First-principles data

transition-state theory on HSE06-D3(BJ)//r2SCAN+rVV10 gives RuO4 adsorbed on a full inhibitor layer of octylphosphonic acid (bound by OctPO3H2 + OH* → PC8H18O3* + H2O; 4.1 per nm²), less one molecule per cell, on a-SiO$_{2}$ with a surface OH coverage of 4.1 per nm² (1.45 nm² cell, gas at 10 Pa) (remark: not checked against measurements; one patch of a glass that a learned potential made; the reference layer relaxed to a lower form; the slab has a lower form; with estimated vibrations) a log10 of the equilibrium fractional coverage by the intact molecule, ignoring reactions (250 °C) of -6.7.